- fluorinated monoclinic ZrO2(-111), with 18.0 F per nm², ligand transfer F* + SOCl2 → Cl* + SOFCl, which hands Cl to a top Zr atom (originally bonded to 5 F and 3 O), 1.33 nm² cell: r2SCAN+rVV10 (remark: the saddle covers only part of the step; the saddle may be that of another motion; the starting site has a lower form; the surface is metastable, as it has a lower form) r(Cl-Zr) at the TS, bond formed 4.29 Å, r(S-F) at the TS, bond formed 2.46 Å, r(S-Cl) at the TS, bond broken 3.06 Å, lower bound for the TS imaginary mode (magnitude) 57 cm⁻¹